DFT results

With PBE, we obtain for the L1₀-ordered AgAu(110) surface (4.1-Å-thick slab) a work function of 4.84 eV.